Simulation summary

r2SCAN run on tetragonal Mg₂Rh₉Ir (space group P4/mmm, no. 123) finished: permittivity at 633 nm (ε1) = -29, permittivity at 633 nm (ε2) = 31
r2SCAN run on orthorhombic Pt₂InGa (space group Pmmn, no. 59) finished: reflectance (450 nm) = 50 %, reflectance (550 nm) = 52 %, reflectance (633 nm) = 53 %, reflectance (650 nm) = 53 %
r2SCAN run on CaLa2GeN (space group P4/mmm) finished: electrons per atom (filled shells, La 5d) = 1.9, band centre from the Fermi level (filled shells, La 5d) = -2.36 eV, electrons per atom (filled shells, La 4f) = 0.2, band centre from the Fermi level (filled shells, La 4f) = -2.31 eV, electrons per atom (filled shells, Ge 4s) = 1.5, band centre from the Fermi level (filled shells, Ge 4s) = -8.12 eV
r2SCAN run on Nb2RhZn (space group Pmmm) finished: states at the Fermi level per eV per atom of its element (Nb 4d) = 0.80, states at the Fermi level per eV per atom of its element (Rh 4d) = 0.32, states at the Fermi level per eV per atom of its element (Zn 3d) = 0.019
r²SCAN+U shifted to the HSE06 gap run on tetragonal LuCrO₄ (space group I4₁22, no. 98) finished: refractive index at 589 nm (across c) = 2.82, refractive index at 589 nm (along c) = 2.81
r2SCAN run on TaMnFe4 (space group F-43m) finished: elastic constant (C11) = 299 GPa, elastic constant (C12) = 108 GPa, elastic constant (C44) = 115 GPa
r²SCAN shifted to the HSE06 gap run on HgPdP2O7 (space group C2/c) finished: refractive index at 589 nm (along b) = 1.78, refractive index at 589 nm (at 35° from a) = 1.81, refractive index at 589 nm (at 46° from c) = 1.86
r2SCAN run on tetragonal Gd₂NiRhB₂N₂ (space group P4̄m2, no. 115) finished: nearest neighbours (B–N) = 1.47 Å, nearest neighbours (Ni–B) = 2.15 Å, nearest neighbours (Rh–B) = 2.15 Å, nearest neighbours (Gd–N) = 2.37 Å
r2SCAN run on tetragonal Hf₂TiIn (space group P4/mmm, no. 123) finished: plasma frequency = 2.35 eV, rms Fermi velocity = 3.68 ×10⁵ m/s, resistivity times mean free path = 36.5 ×10⁻¹⁶ Ω m², lowest plasma frequency = 1.97 eV, highest plasma frequency = 2.51 eV, resistivity times mean free path along best axis = 32.3 ×10⁻¹⁶ Ω m²
r²SCAN+rVV10 run on monoclinic Fr₂Mg₂Te₃ (space group C2/m, no. 12) finished: energy above hull = 39 meV/atom, density = 5.08 g/cm³, formation energy with spin-orbit coupling = -1.172 eV/atom
r2SCAN run on orthorhombic Ta₂Cr₂CoNi (space group Amm2, no. 38) finished: volume = 13.2 Å³ per atom
r2SCAN run on hexagonal Ta₄C₂SbAs (space group P6̄m2, no. 187) finished: states at Fermi level with spin-orbit coupling = 0.40 per eV per atom
HSE06 run on trigonal Rb₂PbSnBi₂ (space group P3m1, no. 156) finished: calculated least direct gap = 0.37 eV, calculated band gap with spin-orbit coupling = 0.00 eV
r2SCAN run on cubic Y₄Rh₇Sb₆ (space group Im3̄m, no. 229) finished: absorption of a small sphere in water (400 to 700 nm) = 16 μm²/μm³, absorption of a small sphere in water (700 to 1350 nm) = 4.9 μm²/μm³
r2SCAN run on Zn2AsPO7 (space group Cm) finished: hole mass (along b) = 1.1 m_e, hole mass (at 17° from [101]) = 1.2 m_e, hole mass (at 3° from [10−1]) = 6.1 m_e
r²SCAN shifted to the HSE06 gap run on rhombohedral AgIn(SeO₄)₂ (space group R3̄, no. 148) finished: refractive index at long wavelengths = 1.83, electronic permittivity = 3.35, refractive index at 589 nm = 1.86, birefringence at long wavelengths = 0.012, birefringence at 589 nm = 0.012, Abbe number = 42